Calculated properties

| crystal | space group | theory | energy relative to the Ima2 structure [meV/atom] |
|---|---|---|---|
| Ba₂In₂O₅ | I4/mmm | GGA-PBEsol | 157.8 |
| α-quartz SiO2 | P3221 | Tersoff (force field) | -5.32 |